Computed values

An O atom (neighbours Ga at 1.85 Å (which has 4 O), Ga at 1.89 Å (4 O), Zn at 2.03 Å (4 O); 2.53 Å from the defect) at an O vacancy (charge +2; the missing O was bonded to 1 In, 1 Ga and 1 Zn; nearest metals Zn at 2.4 Å, In at 2.5 Å, Ga at 2.7 Å, Zn at 3.0 Å and In at 3.2 Å) in amorphous InGaZnO4 of low density (5.53 g/cm³) was studied in LAK on r²SCAN geometries (remark: such values missed their lab check; a learned potential made the glass), where its ¹⁷O NMR quadrupolar coupling parameter C_Q equals 4.37 MHz and its electric field gradient asymmetry parameter equals 0.18. Within HSE06 on r²SCAN geometries, an O atom (bonded to 1 In and 3 Zn; 3.84 Å from the defect) at an O vacancy (charge +2; the missing O was bonded to 1 In, 1 Ga and 2 Zn; nearest metals Zn at 2.0 Å, Zn at 2.3 Å, In at 2.6 Å, Ga at 2.6 Å and In at 3.3 Å) in amorphous multicomponent oxide with In, Ga and Zn cations in a mole ratio of 3:1:2 (remark: such values missed their lab check; a learned potential made the glass; the sign means little, as η is near 1) is found to have a ¹⁷O NMR quadrupolar coupling parameter C_Q of 2.14 MHz.